Simulation summary

C11H17CdCl2N3 (P-1) / r²SCAN+rVV10 shifted to the HSE06 gap / direct absorption onset at α = 1 μm⁻¹ 3.90 eV / calculated absorption onset relative to the band gap 0.34 eV / direct absorption onset at α = 10 μm⁻¹ 4.35 eV / direct-transition absorption coefficient α(589 nm) 0.00 per μm / ideal solar cell efficiency η (thickness L = 0.5 μm, direct absorption) 0.4 %
Ni6 Si1 V1 (P4/mmm) / r2SCAN / magnetic moment at the V site 0.37 μ_B
C7H7MgNO6 (C2/c) / r²SCAN + spin-orbit coupling / spin splitting ΔE_VB 0.00 meV / valence-band spin-splitting coefficient α 0.00 eV Å / spin splitting of the conduction band 0.00 meV / CB spin-splitting coefficient α 0.00 eV Å
FeNi3 (P-6m2) / r2SCAN / μ_0M 1.33 T / spin polarization at E_F -63 %; vs expt.: FeNi3 (fcc): saturation magnetisation = 1.265 T (300 K)